Calculations on the neutral lanthanum vacancy (V(La)) in GaAu4La2Si3 (P-4m2) (30-atom cell, from the pure elements) with r2SCAN yield an E_form of 4.63 eV.
With r2SCAN, we obtain for the neutral silicon vacancy (V(Si)) in ZnLaSi (I4_1md) (30-atom cell, from the pure elements) an E_form of 2.31 eV.
With r2SCAN, we obtain for the neutral silicon vacancy (V(Si)) in NiFeCaSi2 (I-4m2) (45-atom cell, from the pure elements) an E_form of 2.39 eV.
Calculations on a neutral indium-on-tellurium antisite defect (In(Te)) (site 2 of 3) in In8Te3Se3S2 (Pm) (32-atom cell, from the pure elements) with HSE06+D3(BJ) (remark: doubtful: it includes the strain energy of another functional's geometry) yield an E_form of 2.78 eV.
With r2SCAN, we obtain for a neutral O interstitial in Ba5Au2O8 (I4/mmm) (30-atom cell, from the pure elements) an E_form of 0.67 eV.
With PET-OMat-S (machine-learned potential), we obtain for a neutral Si vacancy (next to 5 Si, 2 Ta and 3 W) in TaWSi4 (C2/m) (36-atom cell, from the pure elements) an E_form of 2.50 eV.
With optB88-vdW, we obtain for a neutral mercury-on-lithium antisite defect (Hg(Li)) in AlHg2LiSe4 (I-4) (40-atom cell, from the pure elements) (remark: doubtful: it includes the strain energy of another functional's geometry) an E_form of 3.03 eV.
With SevenNet-0 (machine-learned potential), we obtain for the neutral antimony vacancy (V(Sb)) in ZnYSbO (P4/nmm) (32-atom cell, from the pure elements) an E_form of 0.82 eV.